DFT results

cubic C1 Hf1 N3 Ti3 [Pm-3m], Zr on the Hf site, 1 in 4; r2SCAN+SOC; substitution energy 0.16 eV
cubic NbIrNi4 intermetallic [F-43m], neutral Ni-on-Ir antisite defect, 24-atom cell, from the pure elements; PBEsol; formation energy 0.51 eV
WNi14Ga [P4/mmm], neutral Ni vacancy (site 2 of 5), 32-atom cell; r2SCAN; average outward relaxation of the first-neighbor shell around the defect -0.021 Å; largest atomic shift in the host crystal 0.042 Å
hexagonal Sc3Pt2Ga3 intermetallic [P-62m], (10-10) slab, 12.2 Å film; r2SCAN; DOS within ~0.2 eV of EF 0.486 states/eV per atom
monoclinic As5 Ga6 P1 [C2]; LDA (remark: doubtful: it includes the strain energy of another functional's geometry); formation energy -0.34 eV/atom
SrAlO3 [Pm-3m]; r2SCAN; lattice parameter a 3.797 Å; ρ 4.932 g/cm^3; ⟨dNN⟩ 2.056 Å; average distance d_avg from Sr to the 12 nearest atoms 2.685 Å
K3RbAl4As4O2 [P1]; mBEEF (remark: doubtful: it includes the strain energy of another functional's geometry); formation energy -1.33 eV/atom
Ti3Ag2 [I4/mmm], neutral Ti vacancy (next to 8 Ti), 25-atom cell, Ag-rich; MACE-MPA-0 (machine-learned potential) (remark: doubtful: it relaxed to a cell whose proportions differ from the given one's by over 8%); formation energy 1.82 eV